[rev-vdW-DF2] reaction Rh(acac)(CO)2* → Rh(CH3C(O)CHC(CH2)O)(CO)2* + H* on Rh(111) precovered with 5.1 O per nm², 1.57 nm² cell, acac: acetylacetonate: C-H distance in the transition state (breaking bond) = 1.46 Å, magnitude of the transition state's imaginary frequency (rigid slab) = 742 cm-1, net Bader charge on the adsorbate in the transition state = -0.12 e, zero-point correction to the forward barrier = -0.15 eV
[r2SCAN+rVV10] free-standing (011) slab of monoclinic (P21/c) HfO₂ with 8 cation layers, 1 O replaced by 2 F apiece on each surface per 37 Å² cell (remark: the same calculation in HSE06 missed its lab check; the k-mesh can miss a band edge): ionisation energy (from the bulk band edge, mean of both faces) = 8.31 eV
[ωB97M-V/SMD//B3LYP-D4] the aqueous reaction H2O2 + GeH3(GeH3) → H2O + GeH3(OGeH3), undissociated molecules at 1 mol/L in pure water, no explicit solvent (remark: checked against only a few measurements): Gibbs energy of reaction at 25 °C = -346.6 kJ/mol, electronic energy of reaction = -359.5 kJ/mol
[HSE06] oxygen vacancy near the a-HfO₂/a-InGaZn₄O₇ interface, site with 2 Hf and 1 Zn neighbors in amorphous InGaZn₄O₇, 0.1 Å away from interface 2 (remark: one site in one model): net spin moment (charge state +2) = 0.00 μB, shortest distance across the vacancy, Hf-Zn (charge state +2) = 3.46 Å
[transition-state theory on ωB97M-V//r2SCAN+rVV10] hydroxylated m-ZrO₂(001) with 7.5 bridging OH groups per nm², reaction O-H* + O-Hf(C5H5)(NMe2)2* → (O)2Hf(C5H5)(NMe2)* + HNMe2 (later ligand exchange; following O-H* + HfCp(NMe2)3 → O-Hf(C5H5)(NMe2)2* + HNMe2; the grafted Hf is bonded to two O and one OH of the surface), 1.07 nm² supercell (remark: r2SCAN+rVV10 missed its lab check on barriers; the products lie above the transition state): log10 of the rate constant of crossing the barrier in s⁻¹ (100 °C) = 7.0, log10 of the rate constant of crossing the barrier in s⁻¹ (200 °C) = 8.2, log10 of the rate constant of crossing the barrier in s⁻¹ (300 °C) = 9.0, log10 of the rate constant of crossing the barrier in s⁻¹ (400 °C) = 9.5
[r2SCAN+rVV10] amorphous SiO2 with 4.1 OH per nm², reaction O-[C4H12NSi]* + Ru(dmpd)2 → O-Ru(dmpd)* + [C4H12NSi]dmpd (Ru(dmpd)2 = bis(2,4-dimethylpentadienyl)ruthenium) at a full inhibitor layer of bis(dimethylamino)dimethylsilane (bound by SiMe2(NMe2)2 + H* → SiC4H12N* + C2H7N; 2.1 per nm²), 1.45 nm² cell (remark: a spectator ligand has slipped on or left its metal; one patch of a glass that a learned potential made; the slab has a lower form): reacting Si-C distance at the transition state = 2.07 Å, reacting Ru-O distance at the transition state = 2.82 Å, reacting Si-O distance at the transition state = 2.02 Å, reacting Ru-C distance at the transition state (shortest of 5) = 2.15 Å, reacting Ru-C distance at the transition state (longest of 5) = 3.56 Å
[r2SCAN+rVV10] otherwise clean Si(001)-2×1, reaction SiH2Cl* → SiH2* + Cl* (decomposition of an adsorbed fragment; the group's Cl moves to a surface Si atom that is two bonds from its site, and its Si atom bonds to a surface Si atom that is bonded to its site) at neighbouring atoms of two dimers in one row (Si-SiH2Cl and Si-Cl), 2.36 nm² cell (remark: this method missed its lab check on barriers; a spin crossing wasn't calculated; its electronic state is in doubt): activation barrier = 0.56 eV, reverse barrier = 1.36 eV
[a collision-limit estimate on PBE0-D3(BJ)] gas-phase reaction Cu(OtBu) → Cu + OtBu (remark: not checked against measurements): log10 of an upper bound on the high-pressure rate constant in s⁻¹ (200 °C) = -9.7, log10 of an upper bound on the high-pressure rate constant in s⁻¹ (300 °C) = -5.1, log10 of an upper bound on the high-pressure rate constant in s⁻¹ (400 °C) = -1.9
[r2SCAN+rVV10] W(110), with half a layer of O in threefold hollows (2×1), surface O atom (bonded to 3 W; level with the surface's top heavy atom; one of 8 alike): shortest bond length O-W = 2.04 Å, longest bond length O-W = 2.07 Å
[r2SCAN+rVV10] β-Si3N4(0001) with 6.0 OH and 6.0 NH per nm², reaction N-H* + RuO4 → N-RuO3(OH)*, 1.50 nm² cell (remark: not checked against measurements; the slab has a lower form): reaction energy (from the separated reactants to the adsorbed products) = 1.17 eV
[r²SCAN] 4H-SiC, interstitial Li (Liᵢ) diffusion, path: the lowest for long-range travel within one plane, charge +1 (remark: a rival form or path lies close; not checked against measurements): lowest principal value of the saddle's elastic dipole less the ground state's orientation average (positive if it expands the crystal) = -3.1 eV, middle principal value of the saddle's elastic dipole less the ground state's orientation average (positive if it expands the crystal) = 4.5 eV, highest principal value of the saddle's elastic dipole less the ground state's orientation average (positive if it expands the crystal) = 5.4 eV
[r2SCAN+rVV10//rev-vdW-DF2] cyclo[CH₂CH₂CH₂CHCH]_ads → cyclo[CH₂CH₂CHCHCH]_ads + H_ads at the Al/Ni-terminated NiAl(110) surface (remark: the same calculation in rev-vdW-DF2 missed its lab check): activation barrier from the adsorbed reactant = 1.08 eV, energy of the transition state relative to the gas-phase reactant = 0.50 eV